First-principles data

| Crystal | Space group | Case | Method | Remark | Result | expt. |
|---|---|---|---|---|---|---|
| tetragonal Gd2Ta2O5N2 | No. 98 | - | Meep, on r²SCAN with the gap of HSE06 | - | wire-grid polarisation extinction ratio for 193 nm light 37.6 dB; WGP transmittance at 193 nm 27 % | - |
| hexagonal GaN | No. 186 | temperature: 300, grain: 20 | Boltzmann equation in PET-MAD, on a structure that the potential relaxed and DFT didn't | - | relative weight of the Wigner coherence term in κ_lat at 300 K (BTE with an ML interatomic potential) 0.07 %; 4-phonon scattering normalised by total scattering for heat-transporting modes at 300 K (phonon Boltzmann equation, MLFF) 6.4 %; phonon mean free path at which the normalized cumulative κL reaches 0.5 (BTE with an MLFF, T = 300 K) 323.2 nm; phonon thermal conductivity along a at 300 K from the BTE with MLIP force constants 213.88 W/m·K; lattice contribution to the thermal conductivity along b at 300 K (Boltzmann transport, ML interatomic potential) 213.88 W/m·K; c-axis lattice thermal conductivity at 300 K from the Boltzmann transport equation with a machine-learned potential 213.34 W/m·K | GaN (wurtzite, P63mc): thermal conductivity 215 W/(m K) (in the basal plane, low defect density, natural isotopes), thermal conductivity 225 W/(m K) (along c, low defect density, natural isotopes) |
| trigonal In2SnSe3 | No. 164 | - | r²SCAN+rVV10 | - | ΔEf -0.5 eV per atom | - |
| trigonal Cu3Se4 | No. 164 | - | r²SCAN+rVV10 | - | current spin polarisation (positive for majority spin) 0.00 %; rms group velocity of electrons at the Fermi energy 4.64 10⁵ m/s; ωp,min over all directions 3.44 eV; ρ × λ 19.1 10⁻¹⁶ Ω m²; best-axis resistivity scaling figure of merit ρ0 × λ 18.2 10⁻¹⁶ Ω m²; ρ × λ (worst-case axis) 19.6 10⁻¹⁶ Ω m² | - |
| orthorhombic Cu2ZnSnSe2S2(001) slab | No. 42 | - | r2SCAN | - | specific surface energy 0.4 J m-2 | - |
| CuGe2P3 | Imm2 | - | HSE06 | - | calculated band gap Eg 0.4 eV | CuGe2P3 (phase not stated): band gap 0.9 eV (298 K) |
| trigonal MgAl2Si4C6(0001) slab | No. 164 | - | r2SCAN | - | specific surface energy 1.1 J m-2 | - |
| YScH | P63/mmc | - | r2SCAN | the magnetic order is undecided | maximum atomic magnetic moment μ_max 0.36 μB; μ0M 0.14 T; abs((N_↑ − N_↓)/(N_↑ + N_↓)) at EF 11 % | - |
| monoclinic Ga2V3O8 | No. 15 | - | HSE06 | - | HSE06 BTE mean free path Λ50 at 50% thermal conductivity accumulation at 300 K 140.3 nm; proportion of heat-carrying phonon scattering due to 4-phonon interactions at 300 K (Peierls-Boltzmann equation, HSE06 hybrid functional) 2.7 % | - |
| trigonal Al2Si7C7N2 | No. 156 | - | r2SCAN | - | clamped-ion permittivity ε∞ computed with the r2SCAN functional 6.03 | - |
| orthorhombic In4S3 | No. 58 | temperature: 300, bands: hse06, carriers: electrons, doping: 19 | AMSET without the carriers' screening of phonons (r²SCAN's bands fitted to HSE06's, with spin-orbit coupling) | - | S (AMSET, ne = 10¹⁹ cm⁻³, T = 300 K) -143 uV/K; peak n-type thermoelectric power factor S²σ at 300 K from AMSET 3.0 μW/(cm K²); AMSET-calculated best-axis power factor (PF) at 300 K, maximized over electron concentration 3.3 μW/(cm K²); n-type power factor anisotropy at 300 K (AMSET, best-axis peak over worst-axis value at the same doping) 1.2; peak n-type ZT at 300 K with an assumed lattice thermal conductivity 0.08 | - |
| trigonal Li24B3As3(PO4)8 | No. 150 | - | r²SCAN+rVV10 | - | ΔEf -2.3 eV per atom | - |
| hexagonal MgO2 | No. 187 | - | r2SCAN | - | ΔEf -1.6 eV per atom | MgO2 (Pa-3): formation enthalpy -148.9 kcal/mol, or -2.152 eV/atom (298 K) |
| monoclinic Ba2MnO3 | No. 15 | - | r²SCAN+U | - | density ρ 5.86 g/cc; energy relative to competing phases -20 meV per atom | - |
| rhombohedral Ba4RuO6 | No. 167 | - | r2SCAN | - | shear modulus G 41 GPa; E 105 GPa | - |
| orthorhombic CsVO3 | No. 57 | temperature: 300 | r2SCAN | - | phonon thermal conductivity κph in the direction where it is highest, from the Boltzmann equation with r2SCAN at 300 K 1.71 W/m·K; r2SCAN-BTE orientationally averaged lattice thermal conductivity at 300 K in the isotopically pure limit 0.94 W/m·K; proportion of heat-carrying phonon scattering due to four-phonon interactions in an r2SCAN BTE calculation at 300 K 33.0 %; phonon mean-free-path at a normalised accumulated thermal conductivity of 0.5 at 300 K (Peierls–Boltzmann equation, r²SCAN) 2.2 nm; r2SCAN phonon thermal conductivity in the a direction at 300 K from Boltzmann transport theory 0.46 W/m·K; κL along b at 300 K (r2SCAN, phonon BTE) 0.62 W/m·K | - |